{"formula": "InGaZnO4 with an amorphous structure", "case": "Ga atom (neighbours O at 1.81, 1.84 and 1.96 Å; nearest metal Ga at 2.98 Å; 1.98 Å from the defect) with the most spin in its sphere at an O vacancy (charge +1; the missing O was bonded to 1 In, 2 Ga and 1 Zn; nearest metals Ga at 2.0 Å, In at 2.4 Å, Ga at 2.5 Å, Ga at 2.8 Å and Zn at 2.9 Å)", "xc": "r²SCAN", "remark": "a learned potential made the glass; it may ionize in a larger cell; this form is never the stable one in HSE06", "s-like net spin within the atom's PAW radius [electrons]": 0.116, "on-site p spin magnetisation within the PAW radius [electrons]": 0.098, "l = 2 spin population in the atom's PAW augmentation sphere [electrons]": 0.004}